First-principles data

Compound; System; Theory; Remark; ΔE_B(Ga 1s, initial state) with respect to the pristine-film Ga average [eV]; Initial-state Ga 1s core-level shift (CLS) from the same atom's binding energy in the pristine structure [eV]
a-GaZnO (Ga:Zn = 5:1); "Ga atom (bonded to 4 O; 2.60 Å from the defect) at interstitial H (charge -1; as a hydroxyl; nearest metals Ga at 2.3 Å, Ga at 2.4 Å, Ga at 2.6 Å, Ga at 2.7 Å and Zn at 3.1 Å)"; r2SCAN; "not checked against measurements; a learned potential made the glass; metals trap two of the electrons; without the cell's charged background, about 0.2 eV higher per unit of positive charge; with the core hole its sign may differ"; 0.16; 0.02
amorphous indium gallium zinc oxide with an atomic ratio of In:Ga:Zn = 2:3:1; "Ga atom (bonded to 5 O; 3.97 Å from the defect) at interstitial H (charge +1; as a hydroxyl; nearest metals Ga at 2.5 Å, Zn at 2.6 Å, Zn at 2.8 Å, In at 2.9 Å and In at 2.9 Å)"; r2SCAN; "not checked against measurements; a learned potential made the glass; without the cell's charged background, about 0.2 eV higher per unit of positive charge; with the core hole its sign may differ"; 0.20; -0.02